Compound & System & Theory & Remark & Result \\
\hline
bare Mo(110) surface & bis(tert-butylimido)bis(dimethylamido)molybdenum adsorbed on a full inhibitor layer of acetic acid (bound by AcOH → C2H3O* + O* + ½ H2; 3.9 per nm²), less one molecule per cell,, 1.54 nm² cell, gas at 10 Pa & transition-state theory on optB88-vdW//r2SCAN+rVV10 & not checked against measurements; with estimated vibrations & log10 of the equilibrium fractional coverage by the intact molecule, ignoring reactions (250 °C) -2.8 \\
dissociation step *WO2(CH3)Cl → *WO2Cl + *CH3 on the (110) facet of W & - & rev-vdW-DF2 & an earlier saddle may be higher; the saddle is mainly another motion than the bond's breaking & W-C distance in the transition state (breaking bond) 2.44 Å; magnitude of the transition state's imaginary frequency (rigid slab) 47 cm-1; net Bader charge on the adsorbate in the transition state -1.61 e; zero-point correction to the forward barrier -0.03 eV \\